Simulation summary

Calculations on TiW2Al5 in P4/mmm with EAM (force field) (remark: without LO-TO splitting) yield a highest optical phonon frequency at Γ of 282 cm^-1.

Calculations on ordered In0.5Al0.5P0.5Sb0.5 in P21/m, no. 11 with r²SCAN yield a smallest first-neighbour distance of aluminum of 2.388 Å and a distance from Al to its farthest first-shell neighbor of 2.536 Å.

With PET-OMat-S+D3(BJ) (machine-learned potential), we obtain for Ag3PSe4 in Pmn21 (-0.8% biaxial strain in the (100) plane) a strain energy E_s of 0.630 meV per atom and a direction-averaged in-plane stress σ_ip (positive for tension) of -0.535 GPa.

Calculations on V2Ta3W2C7 in R3m, no. 160 with r²SCAN yield a calculated band gap of 0.00 eV.

With GGA-PBEsol, we obtain for Co3Pd5 in P4/mmm, no. 123 a lowest zone-center optical phonon frequency (negative if imaginary) of 66.91 cm^-1.

With PBEsol+DMFT, we obtain for Ti2SiWC4 in P3m1 a maximum dynamically screened moment of a d shell in the paramagnetic state of 0.072 μ_B, a max. instantaneous d moment of 1.479 μ_B and a quasiparticle mass renormalization of 1.036.

Calculations on CaSn2Se3 in Immm, no. 71 with SCAN yield a harmonic mean of the directional hole effective masses of 0.134 mₑ.

Calculations on CoFeAs in F-43m, no. 216 with PET-OMat-S (machine-learned potential) yield a mean atomic volume of 13.4 A^3/atom.